adsorbed SiH3SiH2 on the silicon-terminated (110) surface of Mo3Si already bearing 3.7 PF3 per square nanometer, A = 1.35 nm² / r²SCAN+rVV10//rev-vdW-DF2 (remark: the same calculation in rev-vdW-DF2 missed its lab check on clean surfaces; the layer rearranges into a higher form than its reference, and a lower one may exist; an adsorbate has partly split) / E_ads − E_ads(clean surface), positive if weaker 0.72 eV
ZrSiO4 in I41/amd, P on Si's site next to interstitial H, charge 0 / DFT-r2SCAN (remark: such values missed their lab check, which had only other elements) / Zr 3d XPS binding energy shift from the pristine host (initial-state approximation, one atom 2.8 Å away from the defect center) 0.18 eV / Zr 3d XPS binding energy shift from the pristine host (initial-state approximation, one atom 3.2 Å away from the defect center) 0.08 eV / Zr 3d XPS binding energy shift from the pristine host (initial-state approximation, one atom 3.5 Å away from the defect center) -0.27 eV / Zr 3d XPS binding energy shift from the pristine host (initial-state approximation, one atom 4.5 Å away from the defect center) 0.17 eV
cubic SrTiO3, Re-on-Sr substitution / r²SCAN with HSE06 band edges (remark: a further charge may be stable) / highest stable charge state 5 e / lowest stable defect charge state 0.00 e
(101) surface of α-cristobalite SiO2 with 4.9 Q³ silanols per nm², reaction O-Al(iBu)2* → O-AlH(iBu)* + Me2C=CH2 (β-hydride elimination; following O-H* + Al(iBu)3 → O-Al(iBu)2* + isobutane; the grafted Al is bonded to one O and one OH of the surface), simulation cell of area 1.63 nm² / r²SCAN+rVV10 / ZPE correction to E_a -0.16 eV / zero-point correction to the reaction energy to the separated products -0.21 eV
AlAs, Mn at an interstitial site, minimum-energy geometry along the jump path / DFT-HSE06 (remark: not checked against measurements) / principal value of the isotropic elastic dipole tensor, P, for q = +2 and E_F = E_VBM (positive = expansive) 6.6 eV
initially unpassivated, dimerized germanium (100) in the buckled p(2×2) structure, after adsorbing 7.8 iodine atoms per nm², reaction 1/2 I2(g) → I(surface), cell area 1.28 nm² / r²SCAN+rVV10 (remark: this method missed its lab check on metals; a rebuilt layer, which a real surface needn't reach) / ΔE_r averaged over coverage from 0 to this value -1.29 eV / average reaction energy from 6.2 per nm² to this coverage -0.04 eV
Al2Sc in Fd-3m, No. 227, free-standing 0.62 nm diameter [110] nanowire, 9 atoms per unit cell, composition Al6Sc3 / DFT-r2SCAN (remark: magnetic here, unlike the bulk, perhaps spuriously; functionals differ widely on its moments) / maximum atomic magnetic moment 0.49 μ_B / minimum local magnetic moment (negative if antiparallel to the largest) -0.02 μ_B / signed sum of atomic magnetic moments in the 9-atom cell 0.73 μ_B
S diffusion along the coincident-site Ru(0001)/TiN(111) heterointerface (Ti-terminated TiN), 16:13 lattice match, 13.9° rotation, strains of 0.3% and 0.3% in TiN / DFT-r2SCAN (remark: this method missed its lab check; an idealized interface) / energy of substitutional S relative to the lowest-energy S configuration there 0.00 eV / relative stability of the S_Ru–V_Ru pair (energy above the most stable S state there) 0.78 eV / E(S interstitial or interstitialcy) − E(most stable S state there) 1.24 eV